- ordered Hf₀.₅Ti₀.₅Si₀.₅Ge₀.₅O₄ (space group I4̄m2): MACE-MPA-0 (machine-learned potential) (remark: without LO-TO splitting) highest zone-center phonon frequency 984 cm-1
- In2AlB3N6 (space group P3m1): rev-vdW-DF2 volume 11 Å³/atom
- SrYGaO4 (space group I4mm), at 16 GPa: DFT-LDA (remark: doubtful) hole mass (harmonic mean over directions) 1.995 m_e
- TiRu2IrO8 (space group P2/m): SevenNet-0 (machine-learned potential) (remark: without LO-TO splitting) highest zone-center phonon frequency 712 cm-1